{"formula": "MnPtAu2", "sg": "P4/mmm", "xc": "r²SCAN", "mean Bader charge on manganese atoms [e]": 1.10, "mean Bader charge on platinum atoms [e]": -0.48, "mean Bader charge on gold atoms [e]": -0.31}
{"formula": "Cs6CaS4 (cesium calcium sulfide)", "sg": "P63mc, no. 186", "xc": "r2SCAN+rVV10", "mean Bader charge on cesium atoms [e]": 0.76, "mean Bader charge on calcium atoms [e]": 1.46, "mean Bader charge on sulfur atoms [e]": -1.50}
{"formula": "Sr-Mg-Zn compound Sr3MgZn", "sg": "Cmcm, no. 63", "xc": "r²SCAN", "mean Bader charge on strontium atoms [e]": 1.03, "mean Bader charge on magnesium atoms [e]": -1.37, "mean Bader charge on zinc atoms [e]": -1.70}
{"formula": "ScPd3Si2", "sg": "C2/m", "xc": "r²SCAN", "mean Bader charge on scandium atoms [e]": 1.67, "mean Bader charge on palladium atoms [e]": -0.82, "mean Bader charge on silicon atoms [e]": 0.40}
{"formula": "Zr4N3 (zirconium nitride)", "sg": "I4/mmm, no. 139", "xc": "r²SCAN", "mean Bader charge on zirconium atoms [e]": 1.50, "mean Bader charge on nitrogen atoms [e]": -2.00}
{"formula": "C14H15N5S2", "sg": "P-1, no. 2", "xc": "r2SCAN+rVV10", "mean Bader charge on carbon atoms [e]": 0.25, "mean Bader charge on hydrogen atoms [e]": 0.12, "mean Bader charge on nitrogen atoms [e]": -1.12, "mean Bader charge on sulfur atoms [e]": 0.11}
{"formula": "Ba4ZrSe6 (barium zirconium selenide)", "sg": "R-3c, no. 167", "xc": "r2SCAN+rVV10", "mean Bader charge on barium atoms [e]": 1.45, "mean Bader charge on zirconium atoms [e]": 2.05, "mean Bader charge on selenium atoms [e]": -1.31}
{"formula": "In2GeF6", "sg": "Fm-3m", "xc": "r²SCAN", "mean Bader charge on indium atoms [e]": 0.97, "mean Bader charge on germanium atoms [e]": 2.77, "mean Bader charge on fluorine atoms [e]": -0.78}